With r2SCAN meta-GGA, we obtain for Pb4S3Se [Cmmm, #65] a unit-cell parameter a of 8.521 Å, a b-axis length of 12.05 Å and a cell parameter along the c axis of 4.261 Å.